compound	space group	system	theory	substitution energy [eV]
PtPd2Te4Se2	Cm	Cl substituting for Se (next to 3 Pd), 1 in 6	DFT (PBEsol)	-0.15
niobium nickel selenide (NbNi3Se4)	P-43m	Cu substitutional on Ni, 1 in 12	PET-OMat-S (machine-learned potential)	-0.08
tetragonal lanthanum vanadate	-	Zn substitutional on vanadium, 1 in 6	HSE06 hybrid DFT	12.38
magnesium lead tin sulfide (MgPbSnS3)	P3m1	Ge substitutional on Sn, 1 in 4	r2SCAN+rVV10	0.53